Simulation summary

Calculations on BaYCuS3 in Cmcm (gap: HSE06, wavelength: 589, thickness: 500) with r2SCAN with independent particles and HSE06's gap, at long wavelengths yield an independent-particle refractive index in the long-wavelength limit of 2.40 and an IPA birefringence Δn(0) in the static limit of 0.074.

With r2SCAN+D4 with independent particles and HSE06's gap, at long wavelengths, we obtain for WSb₂O₆ in Fmm2 (gap: HSE06, wavelength: 589, thickness: 500) an independent-particle refractive index in the long-wavelength limit of 2.25 and an IPA birefringence Δn(0) in the static limit of 0.076. In the lab, WSb2O6 (tungstibite, P21212) shows a refractive index of 2.4 (single crystal, at 589 nm, middle principal value).

With r2SCAN with independent particles and HSE06's gap, at long wavelengths, we obtain for CsCuSe in P63/mmc (gap: HSE06, wavelength: 589, thickness: 500) an independent-particle refractive index in the long-wavelength limit of 2.40 and an IPA birefringence Δn(0) in the static limit of 0.397.

Calculations on KScSe₂ in R-3m (gap: HSE06, wavelength: 589, thickness: 500) with r2SCAN+rVV10 with independent particles and HSE06's gap, at long wavelengths yield an independent-particle refractive index in the long-wavelength limit of 2.39 and an IPA birefringence Δn(0) in the static limit of 0.176.

Calculations on BiAl₄Se₅ in Pmm2 (gap: HSE06, wavelength: 589, thickness: 500) with r2SCAN+rVV10 with independent particles and HSE06's gap, at long wavelengths yield an independent-particle refractive index in the long-wavelength limit of 2.60 and an IPA birefringence Δn(0) in the static limit of 0.100.

With r2SCAN with independent particles and G0W0's gap, at long wavelengths, we obtain for fresnoite (Ba₂TiSi₂O₈) (gap: G0W0, wavelength: 589, thickness: 500) an independent-particle refractive index in the long-wavelength limit of 1.70 and an IPA birefringence Δn(0) in the static limit of 0.049. In experiments on it, the refractive index is 1.775 (fresnoite) and the size of the birefringence is 0.01 (fresnoite, single crystal, at 589 nm, synthetic).

Calculations on Ba₂Ni₃F₁₂ in P-1 (gap: HSE06, wavelength: 589, thickness: 500) with r2SCAN+U with independent particles and HSE06's gap, at long wavelengths yield an independent-particle refractive index in the long-wavelength limit of 1.67 and an IPA birefringence Δn(0) in the static limit of 0.073.

Calculations on LiBeN in P2₁/c (gap: HSE06, wavelength: 589, thickness: 500) with r2SCAN+rVV10 with independent particles and HSE06's gap, at long wavelengths yield an independent-particle refractive index in the long-wavelength limit of 1.99 and an IPA birefringence Δn(0) in the static limit of 0.082.